Simulation summary

* amorphous form of InGaZnO$_4$, O atom (bonded to 3 In and 1 Ga; 2.89 Å from the defect) at interstitial H (charge -1; as a hydroxyl; nearest metals Zn at 2.5 Å, Ga at 2.6 Å, Ga at 2.6 Å, Zn at 2.7 Å and In at 3.0 Å): HSE06 on r2SCAN geometries (remark: such values missed their lab check; a learned potential made the glass; it may ionize in a larger cell; metals trap two of the electrons, and in HSE06 such forms are almost never as stable as charge +1; includes a lasting rearrangement of the glass) ¹⁷O quadrupolar coupling constant C_Q -2.31 MHz